r²SCAN gives the neutral Ag_{Ti} defect (next to 6 Ag and 8 Ti) in tetragonal Ti3Ag4 (space group I4/mmm) (35 atoms/cell) (remark: doubtful) an average outward relaxation of the first-neighbor shell around the defect of 0.017 Å and a largest displacement of a host atom of 0.061 Å. r²SCAN gives a neutral Zn vacancy in La2NiZnO6 (space group C2/m) (40-atom cell) an average outward relaxation of the first-neighbor shell around the defect of 0.037 Å and a largest displacement of a host atom of 0.134 Å.